{"formula": "lithium in place of an ruthenium atom in amorphous Ru₅₀Ti₅₀", "case": "mean over sites", "xc": "r2SCAN meta-GGA", "remark": "not checked against measurements; a learned potential made the glass; only 2 sites gave a value; sites were chosen for an easy hop of the host's atom", "migration barrier into a neighboring Ru vacancy [eV]": 0.36}
{"formula": "silica", "case": "lattice Si atom given an initial recoil energy, α-quartz structure, bonded to 4 O, 180-atom cell at 0 K, kicked along [-0.41 0.18 0.24 -1], 51° from pointing at a bonded neighbour, on a line that passes 1.2 Å from the O atom 1.1 Å ahead, one trajectory after a recoil of 32.6 eV", "xc": "r2SCAN molecular dynamics", "time to peak potential energy [fs]": 45.0, "PKA displacement magnitude Δr at maximum E_pot [Å]": 3.47, "minimum O–O distance reached in the cell [Å]": 2.13, "minimum O–Si distance reached in the cell [Å]": 1.34, "minimum Si–Si distance reached in the cell [Å]": 2.32}
{"formula": "silicon carbide", "sg": "P6₃mc", "case": "interstitial Na at the (5,3) triple Shockley stacking fault on the (0001) plane, 4H polytype, Zhdanov numbers counted towards the Si face, charge +1", "xc": "HSE06 on r2SCAN geometries (VASP)", "remark": "not checked against measurements; uncertain by about 0.01 eV from the potential step across the fault", "ΔE_seg, lowest-energy site close to the fault middle, measured from the energetically favoured side of the polar fault, negative when bound [eV]": 0.193}
{"formula": "bilayer of boron phosphide on WSSe (Se-W-S from the bottom) in AbA Ab stacking", "case": "sites lettered from the bottom, anions in capitals, strained to a common lattice", "xc": "rev-vdW-DF2", "remark": "not checked against measurements; sensitive to the choice of valence shells", "energy relative to AbA Bc stacking [meV per unit cell]": 45.46, "distance from the top atomic plane of the lower layer to the bottom atomic plane of the upper layer [Å]": 3.600}
{"formula": "w-aluminum nitride", "case": "W_Al defect, charge 0, spin 3/2, about Cs symmetry, nucleus: Al with 4 N at 1.87 to 1.90 Å, 3.1 Å from the atom with the most spin, mean of 2 alike", "xc": "PBEsol on HSE06 geometries", "remark": "the ground state is unsure", "e²qQ/h of ²⁷Al [MHz]": 3.72, "atomic spin population (Voronoi partitioning) [electrons]": 0.012}
{"formula": "monoclinic ZrO2", "sg": "P21/c", "case": "N on O's site next to interstitial F, charge -1, spin 1/2, on the O site with 3 Zr at a mean 2.09 Å, about C1 symmetry, nucleus: N with 3 Zr at 2.12 to 2.18 Å and 1 F at 2.16 Å, part of the defect and with the most spin", "xc": "PBEsol on HSE06 geometries", "remark": "this charge is never the stable one", "¹⁴N Fermi contact hyperfine constant [MHz]": 20.5, "axial part b of the ¹⁴N hyperfine interaction (A∥ = a_iso + 2b) [MHz]": 33.3, "e²Qq/h (¹⁴N) [MHz]": 4.96, "atomic spin population (Voronoi partitioning) [electrons]": 0.722}
{"formula": "InP", "sg": "F-43m", "case": "ordered alloy with Sn on 1 of 8 In sites, neutral In7SnP8 cell of symmetry F-43m, in shear on (111) along [11-2], other stresses relaxed", "xc": "RPBE", "Cauchy shear stress at 1.4% shear strain [GPa]": 0.26, "Cauchy shear stress at 3.5% shear strain [GPa]": 0.64, "Cauchy shear stress at 7% shear strain [GPa]": 1.18, "Cauchy shear stress at 10.5% shear strain [GPa]": 1.65, "Cauchy shear stress at 14% shear strain [GPa]": 2.02, "Cauchy shear stress at 17.5% shear strain [GPa]": 2.33}
{"formula": "ZrSiO4", "sg": "I41/amd", "case": "interstitial H next to interstitial H, charge 0, C2 symmetry, local vibrational mode: the highest of 2, mainly a stretch of H-H", "xc": "RPBE at r2SCAN's lattice", "wave number within the harmonic approximation [cm^-1]": 4343}
{"formula": "reaction Ru(hfac)2(CO)2(g) + 5 H2(g) + 6 O2(g) → Ru(s) + 6 CO2(g) + 6 CO(g) + 12 HF(g)", "case": "hfac: hexafluoroacetylacetonate", "xc": "RPBE//rev-vdW-DF2", "remark": "this method missed its lab check, putting depositions too far uphill", "ZPE-uncorrected reaction energy (electronic energies only) [eV]": -26.63, "Gibbs free energy of reaction at 200 °C and 1 bar partial pressure of each gas [eV]": -35.74, "Gibbs free energy of reaction at 300 °C and 1 bar partial pressure of each gas [eV]": -37.66, "Gibbs free energy of reaction at 400 °C and 1 bar partial pressure of each gas [eV]": -39.56}
{"formula": "niobium disilicide", "sg": "P6₂22", "case": "Zr_Nb defect", "xc": "r2SCAN meta-GGA", "Bader charge on Zr [e]": 1.33, "atomic magnetic moment of zirconium [μB]": 0, "defect relaxation volume [Å3]": 5.4, "shortest Zr-Si interatomic distance [Å]": 2.65, "shortest Zr-Nb interatomic distance [Å]": 3.25}
{"formula": "gallium phosphide", "sg": "F4̄3m", "case": "interstitial Zn at the core of the 30° Shockley partial dislocation with Ga core atoms, Burgers vector 1/6⟨112⟩, line along ⟨110⟩, glide plane (111), core structure: glide set, with its core atoms paired along the line, one defect per 15.4 Å of line", "xc": "HSE06 on r2SCAN geometries", "remark": "the same calculation in r2SCAN missed its lab check in Si", "Eb to the dislocation (Eb > 0 attractive), EF at midgap, q_core = 0, q_bulk = +2 [eV]": 1.46, "defect–dislocation binding energy for q = +2, positive for attraction [eV]": 1.42, "defect–dislocation binding energy for q = 0, positive for attraction [eV]": 1.75}
{"formula": "Si0.5Ge0.5(100)-(2×1), with one F on each dimer atom", "case": "etch step (*Ge)(*Si)GeF2 + HF(g) → (*Ge)GeF3 + *SiH (HF breaking the Ge-Si back bond; once the site has reacted with 1 F2), at the Ge that starts bonded to F at 1.72, F at 1.78, Si at 2.40 and Ge at 2.43 Å, whose 2.40 Å bond breaks, 1.22 nm² cell", "xc": "transition-state theory on RPBE//r2SCAN+rVV10", "remark": "r2SCAN+rVV10 missed its lab check on barriers; one random arrangement of the alloy", "log₁₀ of the barrier-crossing rate (s⁻¹ per free site) from the gas phase at 25 °C and 1 Torr": -25.6, "log₁₀ of the barrier-crossing rate (s⁻¹ per free site) from the gas phase at 250 °C and 1 Torr": -13.5, "log₁₀ of the barrier-crossing rate (s⁻¹ per free site) from the gas phase at 600 °C and 1 Torr": -6.9}
{"formula": "surface reaction Al(N(CH₃)₂)2Cl(ads) → Al(N(CH₃)₂)Cl(ads) + N(CH₃)₂(ads) on Ni₂Al₃(101̄1) with Al termination", "xc": "harmonic transition-state theory on RPBE//rev-vdW-DF2", "log10(kf/s⁻¹) at 200 °C": 4.1, "log10(kf/s⁻¹) at 300 °C": 5.8, "log10(kf/s⁻¹) at 400 °C": 7.0, "300 °C reverse rate constant per site at unit coverages, log10(k/s⁻¹)": 4.5, "common logarithm of the reaction probability per molecule striking the surface from the gas at 300 °C": 0.0}
{"formula": "Sn interstitial in a-Ru₄₆W₂₈N₂₆", "case": "relaxed from the largest voids, mean over sites", "xc": "PBEsol on r2SCAN geometries", "remark": "the same calculation in r2SCAN missed its lab check; a learned potential made the glass; other atoms move most in some hops; some hops don't start from their lowest state; some hops end in hardly any well; single hops understate the barrier to diffusion", "minimum single-hop barrier [eV]": 1.66, "E_sol at the TS of the minimum-barrier hop (vs. bulk Sn) [eV]": 2.02}
{"formula": "the aqueous cleavage of the Si-N bond of Si(OH)3-NHSi(CH3)3 (a cluster model of SiCN) by water (helped by H3PO4)", "case": "3 further explicit waters, etchant at 1 mol/L, associative path", "xc": "ωB97M-V/SMD//B3LYP-D4", "remark": "this method missed its lab check; ωB97M-V's Si-N barriers are far below those from measured etch rates", "electronic part (gas phase) of the Gibbs activation barrier at 25 °C [kJ mol⁻¹]": 26.0, "contribution of implicit solvation to the free energy of activation at 25 °C [kJ mol⁻¹]": 6.5, "ΔZPE term of the free-energy barrier ΔG‡ at 25 °C [kJ mol⁻¹]": -3.4, "thermal enthalpy term ΔH‡_therm of the Gibbs energy of activation at 25 °C [kJ mol⁻¹]": -1.6, "entropic contribution (−TΔS‡) to the Gibbs free energy of activation at 25 °C [kJ mol⁻¹]": 3.5}
{"formula": "Mo(110), with half a layer of O in threefold hollows (2×1)", "case": "C atom (in C12H27HfO3; bonded to O and 3 C; one of 3 alike) of reacted Hf(OtBu)4 (split into C12H27HfO3 (on O) and C4H9O (on Mo)), coverage 0.55 per nm²", "xc": "r2SCAN on r2SCAN+rVV10 geometries", "remark": "other products may be lower", "Bader atomic charge q(C) in the electronic ground state [e]": 0.58, "q_Bader(C) with the core hole (hole charge included) [e]": -0.50, "gain in QTAIM electron population of the adsorbate due to the core hole (exaggerates the charge transfer)": 0.31, "range of initial-state C 1s core-level shifts among like atoms (max − min) [eV]": 0.29}
{"formula": "pristine TiN(100)", "case": "surface Ti atom (bonded to 5 N, and to Br of the adsorbate; level with the adsorbate-free surface's top heavy atom; one of 4 alike) beside intact adsorbed SiBr4, coverage 0.86 per nm²", "xc": "RPBE ΔSCF on r2SCAN+rVV10 geometries", "remark": "its lab check passed, but had no case like this; partly dissociated, with a bond stretched by over 18%; at best metastable, as a reacted form is lower", "Ti 2p3/2 relative binding energy (substrate line set to zero) [eV]": 0.15}
{"formula": "a-InGaZnO (In:Ga:Zn = 3:2:1)", "case": "Ga atom (neighbours O at 1.84, 1.85 and 1.93 Å; H at 1.57 Å; nearest metal In at 2.98 Å; 1.57 Å from the defect) at an O vacancy holding one H (charge +1; as H on metal; the missing O was bonded to 1 In and 2 Ga; nearest metals Ga at 1.7 Å, Ga at 2.1 Å, In at 2.5 Å, Ga at 3.0 Å and Zn at 3.6 Å)", "xc": "LAK ΔSCF on r2SCAN geometries", "remark": "not checked against measurements; a learned potential made the glass; without the cell's charged background, about 0.2 eV higher per unit of positive charge", "Ga 2p binding energy relative to the average for gallium in the defect-free film [eV]": -0.30}
{"formula": "WCl adsorbate on a tetragonal WSi₂(112) slab with Si termination and a pre-existing O adlayer of 14.5 atoms nm⁻²", "case": "1.24 nm² cell", "xc": "rev-vdW-DF2", "remark": "the surface itself rearranges; the layer rearranges into a higher form than its reference, and a lower one may exist; the layer has a lower arrangement that the search missed; may include a further rebuilding of the surface", "sum of net atomic Bader charges over the adsorbate [e]": 0.95, "change in work function due to adsorption [eV]": 0.16, "top harmonic vibrational frequency of the adsorbed species [cm^-1]": 356}
{"formula": "iridium oxide", "sg": "P4₂/mnm", "case": "vacancy-mediated Ge diffusion, on Ir's site, paired with a vacancy of Ir", "xc": "PBEsol on r2SCAN geometries", "remark": "the same calculation in r2SCAN missed its lab check", "Ea for diffusion at constant cv [eV]": 4.70}
{"formula": "CH₃CH(CH₂)CH₃-covered Al/Cu-terminated θ-CuAl₂(101) surface", "case": "1.41 nm² cell", "xc": "optB88-vdW//rev-vdW-DF2", "remark": "not checked against measurements", "average formation energy per adsorbate at a coverage of 0.7 nm⁻², relative to gas-phase CH₄ and H₂ [eV]": 1.95, "average formation energy per adsorbate at a coverage of 1.4 nm⁻², relative to gas-phase CH₄ and H₂ [eV]": 1.92, "average formation energy per adsorbate at a coverage of 2.1 nm⁻², relative to gas-phase CH₄ and H₂ [eV]": 1.90, "average formation energy per adsorbate at a coverage of 2.8 nm⁻², relative to gas-phase CH₄ and H₂ [eV]": 1.88, "average formation energy per adsorbate at a coverage of 3.6 nm⁻², relative to gas-phase CH₄ and H₂ [eV]": 1.86, "average formation energy per adsorbate at a coverage of 4.3 nm⁻², relative to gas-phase CH₄ and H₂ [eV]": 1.86}
{"formula": "BiSbTe3", "sg": "P2/m", "case": "Cu on Bi's site, an ordered alloy", "xc": "DD-RSH-CAM", "shortest Cu–Te separation, defect charge -2 [Å]": 2.60, "displacement of Cu from the lattice site in charge state -2 [Å]": 1.11}
{"formula": "amorphous In-Ga-Zn oxide (In:Ga:Zn = 1:2:1)", "case": "O atom (bonded to 1 In, 1 Ga and 1 Zn; 2.71 Å from the defect) at interstitial H (charge -1; as H on metal; nearest metals Ga at 1.6 Å, Zn at 2.1 Å, In at 2.8 Å, Zn at 3.0 Å and Zn at 3.2 Å)", "xc": "LAK on r2SCAN geometries", "remark": "such values missed their lab check; a learned potential made the glass; usually not the lowest form at this charge", "C_Q(¹⁷O) [MHz]": 4.69}
{"formula": "TS2 for cleavage of the Y–O bond of the Y₂O₃ model cluster YCl₂(H₂O)-OY(OH)₂(H₂O) by HF in water", "case": "3 further explicit waters, etchant at 1 mol/L, a path on which the metal first binds the new group; at this point: Y-O breaks", "xc": "ωB97M-V/SMD//B3LYP-D4", "Y(central)–O(leaving) Wiberg index": 0.08, "intrinsic atomic orbital (IAO) charge on the Y center [e]": 1.32, "net atomic charge of the leaving O from IAO population analysis [e]": -0.84}